Computed values

Calculations on LaAuSi in P63/mmc with r²SCAN yield a colour CIELAB (L*) of 68, a colour CIELAB (a*) of 4, a colour CIELAB (b*) of 0.00 and a colour CIELAB (C*) of 4.